Calculated properties

rev-vdW-DF2 predicts that substitutional S at the Mo site 3.1 Å below the Si-terminated (112) surface of tetragonal MoSi2 (S relaxes off the site) has a height h of S above the top atoms of the bare surface of -2.28 Å, a shift of S from its lattice site of 0.96 Å, a d_min(S–Si) of 2.24 Å, a d_min(S–Mo) of 2.53 Å, a net Bader charge of S of -1.23 e and a maximum host-atom displacement of 0.41 Å.